Calculations on Cs2K2Mg3F10 (I4/mmm) with r2SCAN yield a Wulff area ratio A$_{hkl}$/A$_{total}$ for the dominant form of 74 %, an ECS flatness of 5.34, an elongation ratio of the Wulff shape of 1 and a formation energy E$_f$ of 5 nm NPs of -3.437 eV/atom.
With r2SCAN, we obtain for thallium metaborate (R-3c) a Wulff area ratio A$_{hkl}$/A$_{total}$ for the dominant form of 86 %, an ECS flatness of 2.3, an elongation ratio of the Wulff shape of 1 and a formation energy E$_f$ of 5 nm NPs of -1.910 eV/atom.
With r²SCAN+rVV10, we obtain for Zr$_7$Se$_8$S$_6$ (P-3) (remark: with most of the surface rearranged) a Wulff area ratio A$_{hkl}$/A$_{total}$ for the dominant form of 72 % and an elongation ratio of the Wulff shape of 1.
With r2SCAN, we obtain for ZrNb5C6 (C2/m) (remark: 100% if the elements aren't told apart) a Wulff area ratio A$_{hkl}$/A$_{total}$ for the dominant form of 67 %.